Relaxed structures from a DFT study of HNMe2 adsorbed on fluorinated wurtzite ZnO(0001), with 5.6 bridging F per nm²

They can include metastable forms and reference structures, such as a clean host or a free molecule. Learned potentials proposed many of the starting structures, and made any amorphous part.

A slab (C2F6H13NO48Zn48), relaxed in r2SCAN+rVV10 with the first 54 atoms held:
118
Lattice="11.174 0 0 -5.587 9.677 0 0 0 32" pbc="T T F"
H 0.863 1.576 5
H 6.45 1.576 5
H 0.863 4.802 5
H 6.45 4.801 5
H 0.863 8.027 5
H 6.45 8.027 5
O 0.86 1.577 5.964
O 6.447 1.577 5.964
O 3.672 3.197 5.997
O 9.259 3.197 5.997
O 0.86 4.803 5.964
O 6.447 4.803 5.964
O -1.915 6.423 5.997
O 3.672 6.423 5.997
O 0.86 8.028 5.964
O 6.447 8.029 5.964
O -1.915 9.648 5.997
O 3.672 9.649 5.997
Zn 4.475 1.585 6.592
Zn 10.062 1.585 6.592
Zn 1.898 3.19 6.626
Zn 7.486 3.19 6.626
Zn -1.112 4.81 6.592
Zn 4.475 4.81 6.592
Zn -3.688 6.416 6.626
Zn 1.899 6.416 6.626
Zn -1.112 8.036 6.592
Zn 4.475 8.036 6.592
Zn -3.688 9.642 6.626
Zn 1.898 9.642 6.626
O 4.606 1.587 8.586
O 10.193 1.587 8.586
O 1.752 3.179 8.559
O 7.339 3.179 8.559
O -0.981 4.812 8.586
O 4.606 4.812 8.586
O 1.752 6.405 8.559
O 7.339 6.405 8.559
O -0.981 8.038 8.586
O 4.606 8.038 8.586
O -3.836 9.63 8.559
O 1.752 9.63 8.559
Zn 3.638 3.2 9.166
Zn 9.225 3.2 9.166
Zn -1.949 6.425 9.166
Zn 3.638 6.425 9.166
Zn -1.949 9.651 9.166
Zn 3.638 9.651 9.166
Zn 0.864 1.565 9.272
Zn 6.451 1.565 9.272
Zn 0.864 4.791 9.272
Zn 6.451 4.79 9.272
Zn 0.864 8.016 9.272
Zn 6.451 8.016 9.272
O 9.2 3.171 11.143
O -1.998 6.383 11.123
O 3.656 6.455 11.141
O -1.954 9.605 11.118
O 9.191 0.013 11.153
O 6.429 1.555 11.197
O 3.583 3.213 11.15
O 0.913 4.806 11.238
O 6.463 4.816 11.205
O 0.862 8.017 11.218
O 6.451 8.012 11.21
O 0.854 1.59 11.263
Zn 4.533 1.576 11.689
Zn -1.015 4.797 11.696
Zn 4.579 4.816 11.741
Zn -1.04 7.973 11.748
Zn 7.342 3.179 11.838
Zn 4.568 8.091 11.768
Zn -3.782 9.614 11.832
Zn 10.131 1.592 11.857
Zn 1.837 6.444 11.875
Zn 1.772 9.639 11.899
Zn 1.785 3.186 11.968
Zn 7.372 6.416 11.953
O 4.434 1.555 13.619
O -0.93 4.718 13.629
O 4.594 4.827 13.683
O -1.09 7.852 13.684
O 4.563 8.221 13.716
O 7.268 3.104 13.776
O -3.705 9.582 13.779
O 10.123 1.655 13.868
O 7.367 6.446 13.906
O 1.942 6.498 13.863
O 1.694 9.631 13.858
O 1.777 3.19 14.056
Zn 3.752 3.217 14.33
Zn 9.118 3.284 14.278
Zn 0.851 4.944 14.344
Zn 3.852 6.5 14.286
Zn -1.836 9.54 14.267
Zn 0.836 1.435 14.414
Zn 6.22 1.557 14.444
Zn 9.146 0.032 14.476
Zn -1.909 6.223 14.483
Zn 0.698 7.997 14.482
Zn 6.423 4.782 14.623
Zn 6.365 8.061 14.553
F -0.031 6.313 15.641
F -0.306 9.58 15.636
F 5.335 3.134 15.652
F 8.426 4.65 15.659
F 5.327 6.529 15.693
F 0.429 0.075 15.863
N 8.957 0.076 16.526
H 8.473 2.14 16.62
H 9.945 0.218 16.747
H 7.097 1.02 16.801
H 3.642 7.685 16.803
H 1.933 8.23 16.782
C 8.149 1.189 17.049
C 2.949 8.469 17.111
H 8.226 1.262 18.138
H 2.937 8.516 18.205
